With r²SCAN, we obtain for Bi on Si's site next to interstitial C in diamond cubic Si (Fd-3m) (charge +1, Cs symmetry, local vibrational mode: the 3rd highest of 3, mostly of atoms other than the defect's C) a kinetic energy distribution (KED) fraction for one silicon atom 1.76 Å from the defect's carbon of 0.32, a kinetic energy distribution (KED) fraction for one silicon atom 1.81 Å from the defect's carbon of 0.29 and a kinetic energy distribution (KED) fraction for one silicon atom 1.74 Å from the defect's carbon of 0.14. With r²SCAN, we obtain for Mg on Si's site next to Si on C's site in 4H-SiC (P63mc) (4H polytype, charge 0, C3v symmetry, local vibrational mode: the 2nd highest of 2, mostly of atoms other than the defect's Mg, 2-fold degenerate, in a phonon gap) a squared amplitude of the normalized mass-weighted eigenvector on a C atom 2.02 Å from the defect Mg, largest of 3 such values of 0.20, a kinetic energy fraction of the mode localized on the 2nd largest contributor of the 3 C neighbors at 2.02 Å from the defect Mg of 0.09, a mode KE fraction on one Si at 2.53 Å from defect Mg (higher of 2 values) of 0.07, a kinetic energy distribution (KED) fraction for one silicon atom 2.44 Å from the defect's magnesium of 0.06, a fraction of the mode's kinetic energy on a nearby Si atom of 0.05 and a kinetic energy distribution (KED) fraction for one silicon atom 2.54 Å from the defect's magnesium of 0.05. With r²SCAN, we obtain for a nearest-neighbor C_Si–Na_i pair in quartz (silicon dioxide) (P3221) (charge 0, C1 symmetry, local vibrational mode: the 2nd highest of 2, in a phonon gap) (remark: may lie within the host's longitudinal optical band) a fraction of the mode's kinetic energy on one O atom 1.39 Å from the defect C atom of 0.26, a proportion of the vibrational mode's kinetic energy localised on the carbon of the defect of 0.22, a squared amplitude of the normalised mass-weighted eigenvector on a nearby Si atom (highest value among 3 such atoms) of 0.12, a fraction of the mode's kinetic energy on one O atom 1.38 Å from the defect C atom of 0.12, a fraction of the mode's kinetic energy on one O atom 1.32 Å from the defect C atom of 0.08 and a fraction of the mode's kinetic energy on a nearby Si atom (2nd largest contribution among 3 such atoms) of 0.07. Calculations on a nearest-neighbor C_O–H_i pair in baddeleyite-type hafnium dioxide (charge -1, at a 4-fold site of O, C1 symmetry, local vibrational mode: the highest of 2, mainly a stretch of C-H) with r²SCAN yield a proportion of the vibrational mode's kinetic energy localised on the hydrogen of the defect of 0.92 and a proportion of the vibrational mode's kinetic energy localised on the carbon of the defect of 0.08.